DFT results

formula, symmetry, functional, lattice thermal conductivity in its best direction at 300 K by the Boltzmann equation in r2SCAN [W/(m K)]
Zn2SnSiSb4, I-4, r2SCAN meta-GGA, 12.90